First-principles data

Within DFT (r2SCAN), interstitial H in Hf4ZrN4 (I4/m) is found to have a binding energy (BE) of one additional H atom of 0.36 eV, an effective volume of one added hydrogen atom of -0.4 Å3 and a difference in total cell magnetic moment (with minus without one interstitial H atom) of 0.00 Bohr magnetons.

A hydrogen interstitial (H_i) in Li2ZnSnTe4 (I-4, no. 82) was studied in r2SCAN+rVV10 (remark: may include the filling of a band), where its binding energy (BE) of one additional H atom equals -1.28 eV.

A hydrogen interstitial (H_i) in L10 FeNi was studied in DFT (r2SCAN), where its binding energy (BE) of one additional H atom equals -0.15 eV, its effective volume of one added hydrogen atom equals 2.1 Å3, its difference in total cell magnetic moment (with minus without one interstitial H atom) equals -0.08 Bohr magnetons and its decrease in total magnetic moment on adding one H atom equals 0.08 Bohr magnetons.

Within DFT (r2SCAN), interstitial H in TaTe4 (P4/ncc) is found to have a binding energy (BE) of one additional H atom of -0.94 eV, an effective volume of one added hydrogen atom of 13.1 Å3 and a difference in total cell magnetic moment (with minus without one interstitial H atom) of 0.00 Bohr magnetons.

A hydrogen interstitial (H_i) in LaRh6As4 (P-6m2, no. 187) was studied in DFT (r2SCAN), where its binding energy (BE) of one additional H atom equals -0.68 eV, its effective volume of one added hydrogen atom equals 7.6 Å3 and its difference in total cell magnetic moment (with minus without one interstitial H atom) equals 0.00 Bohr magnetons.

A hydrogen interstitial (H_i) in Os2Al2Si (I4mm, no. 107) was studied in DFT (r2SCAN) (remark: may include the filling of a band), where its binding energy (BE) of one additional H atom equals -1.46 eV.

A hydrogen interstitial (H_i) in Gd2BeB2O7 (P-421m, no. 113) was studied in DFT (r2SCAN), where its binding energy (BE) of one additional H atom equals -2.61 eV, its effective volume of one added hydrogen atom equals 5.5 Å3 and its difference in total cell magnetic moment (with minus without one interstitial H atom) equals 1 Bohr magnetons.

Within DFT (r2SCAN), a hydrogen interstitial (H_i) in FeCo3Al4 (Im-3m, no. 229) is found to have a binding energy (BE) of one additional H atom of -0.51 eV, an effective volume of one added hydrogen atom of 5.0 Å3 and a difference in total cell magnetic moment (with minus without one interstitial H atom) of 0.89 Bohr magnetons.

Interstitial H in CoNi2Al3Si4 (I4/mmm) was studied in DFT (r2SCAN) (remark: in a cell of 20 atoms), where its binding energy (BE) of one additional H atom equals -0.71 eV and its effective volume of one added hydrogen atom equals 3.3 Å3.

A hydrogen interstitial (H_i) in HfCu2Si2 (P4/nmm, no. 129) was studied in DFT (r2SCAN), where its binding energy (BE) of one additional H atom equals -0.33 eV, its effective volume of one added hydrogen atom equals 2.0 Å3 and its difference in total cell magnetic moment (with minus without one interstitial H atom) equals 0.00 Bohr magnetons.

A hydrogen interstitial (H_i) in Ti3W3C2N4 (P63/mmc, no. 194) was studied in DFT (r2SCAN), where its binding energy (BE) of one additional H atom equals -1.30 eV, its effective volume of one added hydrogen atom equals 2.7 Å3 and its difference in total cell magnetic moment (with minus without one interstitial H atom) equals 0.00 Bohr magnetons.

A hydrogen interstitial (H_i) in WReSi4 (P4/mmm, no. 123) was studied in DFT (r2SCAN), where its binding energy (BE) of one additional H atom equals -1.81 eV, its effective volume of one added hydrogen atom equals 5.8 Å3 and its difference in total cell magnetic moment (with minus without one interstitial H atom) equals 0.00 Bohr magnetons.

Within DFT (r2SCAN), a hydrogen interstitial (H_i) in half-Heusler TiCoSn (remark: in a cell of 12 atoms) is found to have a binding energy (BE) of one additional H atom of 0.25 eV and an effective volume of one added hydrogen atom of 1.0 Å3.

Within DFT (r2SCAN), a hydrogen interstitial (H_i) in PtBe (P213, no. 198) is found to have a binding energy (BE) of one additional H atom of -0.73 eV, an effective volume of one added hydrogen atom of 3.1 Å3 and a difference in total cell magnetic moment (with minus without one interstitial H atom) of 0.00 Bohr magnetons.

Within DFT (r2SCAN), a hydrogen interstitial (H_i) in ReIrSi2 (Fm-3m, no. 225) (remark: sensitive to the k-mesh) is found to have a binding energy (BE) of one additional H atom of -1.95 eV.

Within DFT (r2SCAN), a hydrogen interstitial (H_i) in Zr2TiN4 (Fd-3m, no. 227) (remark: may include the filling of a band) is found to have a binding energy (BE) of one additional H atom of -0.15 eV.

Within DFT (r2SCAN), a hydrogen interstitial (H_i) in ordered HfGe0.5Si1.5 (Pmmn, no. 59) is found to have a binding energy (BE) of one additional H atom of -1.16 eV, an effective volume of one added hydrogen atom of 3.6 Å3 and a difference in total cell magnetic moment (with minus without one interstitial H atom) of 0.00 Bohr magnetons.

Within DFT (r2SCAN), a hydrogen interstitial (H_i) in B2 NiGa is found to have a binding energy (BE) of one additional H atom of -1.10 eV, an effective volume of one added hydrogen atom of 4.1 Å3 and a difference in total cell magnetic moment (with minus without one interstitial H atom) of 0.00 Bohr magnetons.

A hydrogen interstitial (H_i) in γ-Fe was studied in DFT (r2SCAN) (remark: in a cell of 8 atoms), where its binding energy (BE) of one additional H atom equals -0.08 eV and its effective volume of one added hydrogen atom equals 1.4 Å3.

Interstitial H in purple plague (AuAl2) (Fm-3m) was studied in DFT (r2SCAN), where its binding energy (BE) of one additional H atom equals -1.05 eV and its effective volume of one added hydrogen atom equals 4.7 Å3.

Within DFT (r2SCAN), interstitial H in half-Heusler TiCoSb (F-43m) is found to have a binding energy (BE) of one additional H atom of -1.31 eV, an effective volume of one added hydrogen atom of 3.0 Å3 and a difference in total cell magnetic moment (with minus without one interstitial H atom) of 0.00 Bohr magnetons.

A hydrogen interstitial (H_i) in filled skutterudite Co4SnSb12 was studied in DFT (r2SCAN), where its binding energy (BE) of one additional H atom equals -0.67 eV, its effective volume of one added hydrogen atom equals 4.2 Å3 and its difference in total cell magnetic moment (with minus without one interstitial H atom) equals 0.00 Bohr magnetons.

Within DFT (r2SCAN), a hydrogen interstitial (H_i) in ZrSiO4 (I41/amd, no. 141) is found to have a binding energy (BE) of one additional H atom of -3.15 eV, an effective volume of one added hydrogen atom of 5.6 Å3 and a difference in total cell magnetic moment (with minus without one interstitial H atom) of 1 Bohr magnetons.

A hydrogen interstitial (H_i) in Sc2MgSb2Te (Immm, no. 71) was studied in DFT (r2SCAN), where its binding energy (BE) of one additional H atom equals -1.05 eV, its effective volume of one added hydrogen atom equals 1.6 Å3 and its difference in total cell magnetic moment (with minus without one interstitial H atom) equals 0.00 Bohr magnetons.

Within DFT (r2SCAN), a hydrogen interstitial (H_i) in HfTi4N6 (Cmcm, no. 63) is found to have a binding energy (BE) of one additional H atom of -0.48 eV, an effective volume of one added hydrogen atom of 2.3 Å3 and a difference in total cell magnetic moment (with minus without one interstitial H atom) of 0.00 Bohr magnetons.

Within DFT (r2SCAN), a hydrogen interstitial (H_i) in TaWSi4 (P4/mmm, no. 123) is found to have a binding energy (BE) of one additional H atom of -0.73 eV, an effective volume of one added hydrogen atom of 2.9 Å3 and a difference in total cell magnetic moment (with minus without one interstitial H atom) of 0.00 Bohr magnetons.

A hydrogen interstitial (H_i) in Ti2Os3Si (P63/mmc, no. 194) was studied in DFT (r2SCAN), where its binding energy (BE) of one additional H atom equals 0.22 eV, its effective volume of one added hydrogen atom equals 0.9 Å3 and its difference in total cell magnetic moment (with minus without one interstitial H atom) equals 0.00 Bohr magnetons.

A hydrogen interstitial (H_i) in Lu6Nb3C8 (P-31m, no. 162) was studied in DFT (r2SCAN), where its binding energy (BE) of one additional H atom equals 1.43 eV, its effective volume of one added hydrogen atom equals -1.2 Å3 and its difference in total cell magnetic moment (with minus without one interstitial H atom) equals -0.89 Bohr magnetons.

Within DFT (r2SCAN), interstitial H in InTi4N3 (P63/mmc) is found to have a binding energy (BE) of one additional H atom of -0.31 eV, an effective volume of one added hydrogen atom of 2.9 Å3 and a difference in total cell magnetic moment (with minus without one interstitial H atom) of 0.00 Bohr magnetons.

Within DFT (r2SCAN), a hydrogen interstitial (H_i) in Ti4NbN5 (R-3m, no. 166) (remark: in a cell of 60 atoms) is found to have a binding energy (BE) of one additional H atom of -1.26 eV and an effective volume of one added hydrogen atom of 2.8 Å3.

Within r2SCAN+rVV10, a hydrogen interstitial (H_i) in Pt2Sb3Te (Pc, no. 7) is found to have a binding energy (BE) of one additional H atom of -0.91 eV, an effective volume of one added hydrogen atom of 1.6 Å3 and a difference in total cell magnetic moment (with minus without one interstitial H atom) of 0.00 Bohr magnetons.

A hydrogen interstitial (H_i) in Au5Al12Si (C2/m, no. 12) was studied in DFT (r2SCAN), where its binding energy (BE) of one additional H atom equals -1.10 eV, its effective volume of one added hydrogen atom equals 5.6 Å3 and its difference in total cell magnetic moment (with minus without one interstitial H atom) equals 0.00 Bohr magnetons.